DFT results

- rhombohedral zirconium monobromide (ZrBr) (No. 166), sheet, number of layers: 2: DFT-r2SCAN (remark: doubtful) work function 3.41 eV
- PtPdGeSi (Pmc21), (010) surface, 6.1 Å film: MS2 work function 4.33 eV
- aluminum (Al), (001)-oriented surface, 10.0 Å slab: DFT (LDA) work function 4.43 eV [experiment: work function 4.41 eV (fcc, (001) face)]
- rhombohedral InBNP (No. 160), (11-20)-oriented surface, 5.1 Å slab: DFT-PBEsol work function 4.87 eV
- Nb2Mo3, (100) film, about 13 Å thick ({211} on the underlying cubic axes), with Re for the outermost Mo: DFT-r2SCAN work function 4.49 eV
- TiVSe2Te2 (Pm), sheet, 1 layer: DFT (LDA) (remark: doubtful) work function 4.81 eV
- NiPt (R-3m), (11-20) surface, 6.7 Å film: DFT-PBEsol work function 4.53 eV
- hexagonal niobium carbide (NbC) (No. 194), (10-10)-oriented surface, 10.8 Å slab: DFT-PBE work function 3.54 eV [experiment: NbC (Fm-3m): work function 4.02 eV (298 K)]
- W4Mo (Fmmm), (010) surface, 6.7 Å film: DFT-PBE work function 4.84 eV
- CaF2-type nickel disilicide, (111)-oriented surface, 15.5 Å slab: DFT (LDA) work function 4.75 eV [experiment: NiSi2 (Fm-3m): work function 5.03 eV]
- hcp cadmium, (0001)-oriented surface, 11.3 Å slab: PBEsol+SOC (remark: doubtful: the k-mesh, or the interpolation on it, may be too coarse) work function 4.13 eV [experiment: Cd (A3, P63/mmc): work function 4.1 eV]
- VW3Ge2Si6 (C2/m), (100) surface, 7.9 Å film: DFT-PBE work function 4.46 eV